1. orthorhombic La2LiCsSe4 (Cmcm): HSE06 calculated least direct gap 2.48 eV, calculated band gap with spin-orbit coupling 2.41 eV
2. K2CeBr2Cl4 (C2/m): HSE06 calculated least direct gap 3.07 eV, calculated band gap with spin-orbit coupling 2.81 eV, calculated least direct gap with spin-orbit coupling 2.86 eV
3. orthorhombic TlSbO4 (Cmmm): HSE06 calculated least direct gap 1.28 eV, calculated band gap with spin-orbit coupling 1.21 eV, calculated least direct gap with spin-orbit coupling 1.27 eV
4. monoclinic MnGeOTe (P21/m): HSE06 calculated least direct gap 1.82 eV, calculated band gap with spin-orbit coupling 1.29 eV